First-principles data

With r2SCAN meta-GGA, we obtain for a-SiO2–Al2O3–Y2O3 (70.6 mol% SiO2, 26.2 mol% Al2O3, 3.2 mol% Y2O3) (remark: a learned potential made the glass) a calculated bandgap energy with band tails included of 4.69 eV.